First-principles data

* melt-quenched amorphous W62Ta27Ni11: r2SCAN (remark: a learned potential made the glass; some cells are partly ordered; this method failed its lab check) total thermal conductivity (300 K) 5.84 W/m-K, electronic thermal conductivity κe at T = 300 K 5.25 W/m-K, κL(300 K) 0.59 W/m-K
* glassy Y40O60, Ag at an interstitial site, mean across sites: r2SCAN (remark: the same calculation in HSE06 failed its lab check; a learned potential made the glass) triple donor level (+3/+2) above Ev 0.31 eV, double donor level (+2/+1) above Ev 0.52 eV, donor level (+1/0) above Ev 3.07 eV, acceptor level (0/−1) above Ev 2.69 eV, transition level (+3/+1) above Ev 0.41 eV, transition level (+1/−1) above Ev 2.88 eV
* glassy 37Al2O3·38.4SiO2·24.7TiO2: r2SCAN (remark: a learned potential made the glass) static k value 8.745
* amorphous Si33Te67: r²SCAN+rVV10 (remark: a learned potential made the glass; this method failed its lab check; its conductivities tend to be low) κAF at 600 K 0.120 W/m-K
* melt-quenched amorphous Ni50W24Ta14B12: r2SCAN (remark: a learned potential made the glass) density 13.4 g cm⁻³
* amorphous Si2N2O, Te on Si's site: HSE06 (remark: this method failed its lab check in oxides; a learned potential made the glass; the carrier often lies away from the defect) site-to-site standard deviation of the ε(+1/0) transition level relative to the valence band maximum 0.33 eV
* melt-quenched amorphous Ti47Zr27Al26: r2SCAN (remark: a learned potential made the glass; some cells are partly ordered) specific electrical resistance at 300 K (Kubo-Greenwood) 192 μΩ·cm
* glassy Ge5Si14Se81: r2SCAN (remark: a learned potential made the glass) static k value 6.813